AlCu2Pd8 in C2/m / r2SCAN meta-GGA / ρ × λ (worst axis): 17.0 ×10⁻¹⁶ Ω m²
K2NpZr2S6 in C2/m / r²SCAN+rVV10 / electric field gradient Vzz at K: -1.99 ×10²¹ V/m² / η of the EFG at K: 0.13 / modulus of the potassium nuclear quadrupole coupling e²Qq/h: 2.91 MHz / highest zero-field quadrupole resonance frequency of the K nuclei: 1.46 MHz / electric field gradient Vzz at Zr: -1.05 ×10²¹ V/m² / η of the EFG at Zr: 0.33